{"formula": "Y4Ni4Al", "sg": "C2/m, #12", "xc": "r²SCAN", "B0 [GPa]": 88}
{"formula": "Hf3CrAl3Ge2", "sg": "P-62m, #189", "xc": "r²SCAN", "B0 [GPa]": 131}
{"formula": "Ge2ON2", "sg": "Imm2, #44", "xc": "r²SCAN", "B0 [GPa]": 85}
{"formula": "Nb2Co3B2", "sg": "C2/m, #12", "xc": "r²SCAN", "B0 [GPa]": 247}
{"formula": "BaZnAsO", "sg": "P-3m1, #164", "xc": "r²SCAN", "B0 [GPa]": 65}
{"formula": "RbBaSb", "sg": "P6_3/mmc, #194", "xc": "r2SCAN+rVV10", "B0 [GPa]": 25}
{"formula": "ScFe6Ge4", "sg": "R-3m, #166", "xc": "r²SCAN", "B0 [GPa]": 140}
{"formula": "Mg2Zr2NiPtZn2", "sg": "P-4m2, #115", "xc": "r²SCAN", "B0 [GPa]": 118}